Simulation summary

Compound	Space group	Case	Theory	Remark	Result
ferroelectric Pca2_1 Hf0.5Zr0.5O2(001) film sandwiched between W(110) electrodes under short-circuit conditions	-	8-cation-plane ordered alloy film, ε_biaxial = -1%, W (bcc) strained to match, abrupt contacts, single-domain state, P vs. cubic fluorite	LDA on r2SCAN+rVV10 geometries	not checked against measurements	out-of-plane electric field in the film (negative if it opposes the polarization) 2.0 MV/cm
MgO	Fm-3m	Pt on Mg's site, net spin 1 μB at charge -1 and 0 μB at charge -2	r²SCAN	one vibration describes it poorly; from an extrapolated curve; such barriers missed their lab check, and real ones can be far lower	classical capture barrier from the configuration-coordinate curves (hole capture at charge -2) 1.79 eV